Computed values

r2SCAN+rVV10 gives the (010) surface of Co2MnO5(OH) (space group Pmn21) an electron work function of 6.3 eV.